| Crystal | Case | Method | Remark | log10 k$_{des}$ (s⁻¹) at 200 °C | log10 k$_{des}$ (s⁻¹) at 300 °C | log10 k$_{des}$ (s⁻¹) at 400 °C |
|---|---|---|---|---|---|---|
| Al(Me-amd)(CH3)2 adsorbed on Ru(0001) | Me-amd: N,N'-dimethylacetamidinate | detailed balance with unit sticking on rev-vdW-DF2 | this method missed its lab check on binding energies; a bond is so stretched that an adsorbate may be little more than its pieces; some starts fell apart, so it may be short-lived | -6.6 | -1.6 | 1.8 |
| Al(CH$_3$)$_2$Cl/Mo(321) | - | detailed balance with unit sticking on optB88-vdW//rev-vdW-DF2 | the same calculation in rev-vdW-DF2 missed its lab check on binding energies; some starts fell apart, so it may be short-lived | -9.1 | -4.2 | -0.9 |
| CHF3 adsorbed on Rh(111) | - | detailed balance with unit sticking on r²SCAN+rVV10//rev-vdW-DF2 | the same calculation in rev-vdW-DF2 missed its lab check on binding energies; the slab's lower magnetic state isn't used | 12.3 | 12.6 | 12.8 |
| Si-terminated MoSi$_2$(10$\bar{1}$1) slab (hexagonal bulk structure) with SiF$_2$I$_2$ adsorbed | - | detailed balance with unit sticking on optB88-vdW//rev-vdW-DF2 | the same calculation in rev-vdW-DF2 missed its lab check on binding energies | 10.7 | 11.7 | 12.4 |